Computed values

β-Si3N4, silicon-site rhodium (Rh_Si), q = +1
functional: r²SCAN
displacement of Rh from the lattice site: 0.23 Å

heavily Mg-doped InAlP2 (P-4m2) with 6.25% substitution on the In sublattice (6.8×10²⁰ cm⁻³), ordered alloy, neutral dopants in a periodic supercell, undoped r2SCAN lattice parameters, without SOC
functional: HSE06 on r2SCAN geometries
remark: this method missed its lab check
optical effective mass (undoped host with as many holes in rigid bands): 0.637 m_e
unscreened plasma energy (undoped host with as many holes in rigid bands): 1.21 eV

reaction SiCl* → Cl* + Si* on Ru/Si-terminated CsCl-type RuSi(110) precovered with 6.2 P per nm², 0.97 nm² surface supercell
functional: harmonic transition-state theory on rev-vdW-DF2
remark: this method missed its lab check on clean surfaces' barriers; the barrier may be too high, as the path starts above the reactants' lowest state; the surface itself rearranges
log10 of the forward rate constant in s⁻¹ (200 °C): 5.6
log10 of the forward rate constant in s⁻¹ (300 °C): 6.9
log10 of the forward rate constant in s⁻¹ (400 °C): 7.8

adsorbed CO2 on Al-terminated Ni2Al3(10-11)
functional: detailed balance with unit sticking on rev-vdW-DF2
remark: this method missed its lab check on binding energies
log10 of the desorption rate constant in s⁻¹ (200 °C): -3.2
log10 of the desorption rate constant in s⁻¹ (300 °C): 0.3
log10 of the desorption rate constant in s⁻¹ (400 °C): 2.7

amorphous In-Ga-Zn oxide (In:Ga:Zn = 1:4:1), 12 Zn atoms, defect-free, quenched sample 4
functional: HSE06 on r2SCAN geometries
remark: such values missed their lab check; a learned potential made the glass
mean size of the quadrupole coupling C_Q of ⁶⁷Zn (over all): 26.8 MHz
mean size of the quadrupole coupling C_Q of ⁶⁷Zn (over the 8 bonded to 4 O): 26.1 MHz
mean size of the quadrupole coupling C_Q of ⁶⁷Zn (over the 3 bonded to 5 O): 21.3 MHz

orthorhombic IrSi (space group Pnma), Nb_i migration, lattice constants ordered as b < a < c
functional: optB86b-vdW on r2SCAN geometries
remark: not checked against measurements
migration barrier (along [010]): 1.62 eV
migration barrier (in all three dimensions): 1.86 eV
solution energy at the highest saddle (against bulk Nb): 3.64 eV
energy of the true interstitial above the lowest form, where it takes a host atom's site: 0.93 eV
migration barrier as a true interstitial, never resting on a host atom's site: 0.68 eV

cubic Y2O3 (space group Ia-3), yttrium-site germanium neighboring yttrium-site germanium (Ge_Y–Ge_Y), charge +1, spin 1/2, on the Y site with 6 O at a mean 2.28 Å and the Y site with 6 O at a mean 2.28 Å, about C1 symmetry, nucleus: O with 3 Y at 2.17 to 2.23 Å, 2.59 Å from the atom with the most spin
functional: HSE06
remark: this charge is never the stable one
isotropic ¹⁷O hyperfine coupling a: -39.8 MHz
axial ¹⁷O hyperfine coupling b (A∥ = a + 2b): -9.44 MHz
quadrupole coupling eQVzz/h of ¹⁷O: -1.82 MHz
field-gradient asymmetry η: 0.08
net spin on the atom (in its Voronoi cell): 0.072 electrons
net s spin on the atom (in its PAW sphere): 0.005 electrons

loss of one H atom from adsorbed CH3CHOH to the Ni(111) surface, leaving CH3CHO* and H*
functional: harmonic transition-state theory on RPBE//rev-vdW-DF2
log10 of the forward rate constant in s⁻¹ (200 °C): 7.2
log10 of the forward rate constant in s⁻¹ (300 °C): 8.2
log10 of the forward rate constant in s⁻¹ (400 °C): 9.0
log10 of the backward rate constant in s⁻¹ (300 °C, per site at unit coverages): 4.7

orthorhombic MoN (space group Pnma), interstitial sulfur atom (S_i), energetically most favorable site, S supplied by H2S precursor, H2 given off
functional: r2SCAN+rVV10 on rescaled r2SCAN geometries
remark: not checked against measurements; the defect's cell may have distorted, which slightly raises its energy; the small cell strains the interstitial, raising its energy
solution energy (without zero-point energy): 4.18 eV
solution energy (with zero-point energy from r2SCAN): 4.13 eV

reaction cyclo[C(CH3)CH(Si)CHCHCH]* → (MeCp)* + Si* on Sc/Si-terminated ScSi(010) (axes c < a < b)
functional: r2SCAN+rVV10//rev-vdW-DF2
remark: not checked against measurements
reaction energy (each species adsorbed separately): -1.66 eV

(111) face of bare silver, ordered monolayer of the carboxylic acid C13H10O2 (R-COOH → RCOO* + ½ H2, R = biphenyl-4-yl), 3.97 × 10¹⁴ molecules/cm², 2 per cell
functional: r2SCAN+rVV10 on rev-vdW-DF2 geometries
remark: this kind of calculation missed its lab check; such changes were mostly too negative
change in work function on coating: -0.67 eV

aqueous cleavage of the Si-O bond of Si(OH)-O at a corner of the cube Si8O12, whose other corners bear H (a cluster model of SiO2) by HF with H3O⁺, 3 additional explicit water molecules, 1 M preassociated etchant, associative pathway
functional: LC-ωPBE-D3(BJ)/SMD//B3LYP-D4
remark: this method missed its lab check
Gibbs energy of the reactant complex relative to the separated reactants (25 °C): 30.3 kJ/mol
Gibbs energy of the first transition state relative to the separated reactants (Si-F forms and H transfer, 25 °C): 77.5 kJ/mol
Gibbs energy of the intermediate relative to the separated reactants (adduct, 25 °C): 67.6 kJ/mol
Gibbs energy of the product complex relative to the separated reactants (25 °C): 14.6 kJ/mol